Calculations on substitutional Co on the Cu site (site 1 of 2) in Cu₂ZnGeTe₄ (I4̄) (doped with 25% cobalt and biaxially strained by +0.8% in the (001) plane) with LDA (remark: doubtful: the moment doesn't fit the electron count, so bands are partly filled on this k-mesh) yield a cell spin magnetic moment of 1.545 μ_B and a largest local magnetic moment (spin contribution) of 1.213 μ_B. Calculations on a neutral F vacancy defect in cubic rubidium magnesium fluoride (periodic cell with 35 atoms) with SCAN yield a cell spin magnetic moment of 1 μ_B and a largest local magnetic moment (spin contribution) of 0.039 μ_B.